Computed values

| Compound | Space group | Method | Remark | Formation energy [eV per atom] |
|---|---|---|---|---|
| K3NaTe2O6 | P-3 | DFT (LDA) | doubtful: it includes the strain energy of another functional's geometry | -1.7 |